First-principles data

We ran HSE06 at r²SCAN's lattice on the B–As complex (B_Si–As_Si) in α-quartz silicon(IV) oxide (C1 geometry, q = 0) (remark: the structure may be metastable in r2SCAN) and found that its average B–O bond length over 3 bonds to the defect B is 1.423 Å.
We ran r²SCAN + T-matrix and Boltzmann transport on the Fe interstitial (Feᵢ) in alpha-gallium sesquioxide (No. 167) (isotropic average, defect density 1e20 cm-3, +2 charge state, 4 unpaired spins, electron-phonon scattering not included) (remark: this method missed its lab check on dopants that give free carriers; the defect's scattering is probably a little low; leaves out scattering by the defect's spin or reorientation) and found that its lattice contribution to thermal conductivity at 300 K including boundary scattering with Lb = 20 nm is 4.92 W/(m K), its lattice contribution to thermal conductivity at 300 K including boundary scattering with Lb = 100 nm is 7.07 W/(m K) and its lattice contribution to thermal conductivity at 300 K including boundary scattering with Lb = 1000 nm is 10.2 W/(m K).
We ran optB88-vdW//rev-vdW-DF2 on the surface reaction CH₃CH₂OH(ads) + Cl(ads) → CH₃CH₂O(ads) + HCl(ads) on W(110) (remark: not checked against measurements) and found that its ΔEr (each adsorbed species calculated separately) is 0.81 eV.
We ran HSE06 on r²SCAN geometries on a Ga atom (bonded to 4 O; 2.63 Å from the defect) at interstitial H (charge +1; as a hydroxyl; nearest metals Ga at 2.5 Å, Ga at 2.6 Å, In at 2.7 Å, In at 3.0 Å and In at 3.0 Å) in amorphous In-Ga mixed oxide with a molar In-to-Ga ratio of 1:1 (remark: such values missed their lab check; a learned potential made the glass) and found that its ⁷¹Ga NMR quadrupolar coupling parameter C_Q is 10.0 MHz.
We ran optB86b-vdW on r²SCAN geometries on Ga solute in nickel monosilicide (NiSi) (No. 62) (rich conditions defined by equilibrium with the elemental solids or by vacancy formation energies falling to zero, other intermetallic or compound phases disregarded) (remark: not checked against measurements) and found that its equilibrium interstitial diffusion activation energy Q in the Ni-rich limit, measured from its lowest-energy site is 4.82 eV and its equilibrium interstitial diffusion activation energy Q in the Si-rich limit, measured from its lowest-energy site is 3.84 eV.
When CH₂NC(CH₃)NC on Ru(101̄5) is calculated with rev-vdW-DF2, the shortest C-Ru distance (adsorbate C, surface Ru) is 2.08 Å, the shortest N-Ru distance (adsorbate N, surface Ru) is 2.03 Å, the longest C–N bond in the adsorbed species is 1.42 Å and the carbon–carbon bond length in the adsorbate is 1.49 Å.
We ran B3LYP-D4/C-PCM on the aqueous cleavage of the Ge-O bond of GeF3-OGe(OH)3 (a cluster model of GeO2) by F⁻ (3 further explicit waters, etchant at 1 mol/L, associative path) (remark: this method missed its lab check) and found that its ΔG(lower → upper point) at T = 25 °C using the barrier-determining pair from ωB97M-V is 38.6 kJ/mol.
We ran r²SCAN+rVV10//rev-vdW-DF2 on C₂H₄* dissociation to 2 CH₂* on the Al termination of Al₃Ti(110) (remark: not checked against measurements) and found that its ΔEr (each adsorbed species calculated separately) is -0.32 eV.
We ran HSE06 on r²SCAN geometries on an In atom (bonded to 5 O; 2.65 Å from the defect) at interstitial H (charge -1; as a hydroxyl; nearest metals Zn at 2.4 Å, In at 2.6 Å, In at 2.6 Å, Zn at 2.8 Å and In at 3.2 Å) in InGaZnO₄ in the amorphous state (remark: such values missed their lab check, which had only other elements; a learned potential made the glass; it may ionize in a larger cell; metals trap two of the electrons, and in HSE06 such forms are almost never as stable as charge +1; includes a lasting rearrangement of the glass) and found that its ¹¹⁵In NMR quadrupolar coupling parameter C_Q is -274 MHz.
We ran r²SCAN+rVV10 on a C atom (in C2H5O; bonded to 2 H, O and C) of reacted SiMe3(OEt) (split into C3H9Si (on O) and C2H5O (on Mo)) on O(2×1)/Mo(110) with threefold-hollow adsorption at θ_O = 0.5 (surface coverage 0.89 nm⁻²) (remark: other products may be lower) and found that its interatomic distance between bonded C and H atoms is 1.09 Å, its interatomic distance between bonded C and O atoms is 1.45 Å, its bond length d(C-C) is 1.51 Å and its height h above the top non-H atom of the adsorbate-free slab is 1.7 Å.
We ran r²SCAN+rVV10 on Al adatom on free-standing 1H-MoS₂ monolayer with a θ = 21.8° 5-7 tilt GB featuring S-S bonds (relaxed adsorption geometry) (remark: the spin state depends on the k-mesh) and found that its Hirshfeld moment on Al is 0.01 μ_B and its net spin magnetization is 3 μ_B.
When a surface Co atom (bonded to 7 Si, and to Cl of the adsorbate; 0.5 Å below the adsorbate-free surface's top heavy atom; one of 2 alike) beside reacted SOCl2 (split into OS (on Co and Si) and 2 × Cl (on Co and Si)) on clean CoSi₂(111) with the surface stacking sequence Si/Co/Si (surface coverage 0.91 nm⁻²) is calculated with PBEsol ΔSCF on r²SCAN+rVV10 geometries (remark: its lab check passed, but had no case like this; other products may be lower), the XPS chemical shift of Co 2p3/2 from the substrate component is -0.25 eV.